r2SCAN predicts that the Σ5 (001) twist grain boundary in fcc Ir has a shortest Ir-Ir distance of 2.50 Å.